LaY3Se4 in Pm-3m was studied in LDA, where its electronic density of states near the Fermi level (within about 0.4 eV) equals 0.528 states/eV per atom.
ordered SnSi1.5Ge0.5C2 in Cm was studied in AM05, where its electronic density of states near the Fermi level (within about 0.4 eV) equals 0.116 states/eV per atom.
Pb replacing Sn (PbSn) (next to 4 Au and 2 Cu) in AuCuSnBi in Pmm2 (x_Pb = 25%) was studied in vdW-DF, where its electronic density of states near the Fermi level (within about 0.4 eV) equals 0.428 states/eV per atom.
Within PBE+D3(BJ), I replacing Br (IBr) in ZrBr3 in P63/mcm (x_I = 5.56%) (remark: doubtful) is found to have an electronic density of states near the Fermi level (within about 0.4 eV) of 0.300 states/eV per atom.
Within PBEsol, a neutral Sn vacancy (VSn) in D019 Ni3Sn (24 atoms per supercell) is found to have an electronic density of states near the Fermi level (within about 0.4 eV) of 0.984 states/eV per atom, a spin polarization P close to the Fermi level of -4.20 % and a maximum local spin moment of 0.042 Bohr magnetons.
cubic Laves phase ZrV2 was studied in r2SCAN, where its electronic density of states near the Fermi level (within about 0.4 eV) equals 1.804 states/eV per atom.
Ag3Cu3Sn2 in Pmm2 was studied in PBEsol, where its electronic density of states near the Fermi level (within about 0.4 eV) equals 0.267 states/eV per atom.
Neutral Ti on the Mo site (TiMo) in ordered Hf0.5Ti0.5MoSi2 in C2/m (32 atoms per supercell) was studied in PBEsol, where its electronic density of states near the Fermi level (within about 0.4 eV) equals 0.450 states/eV per atom.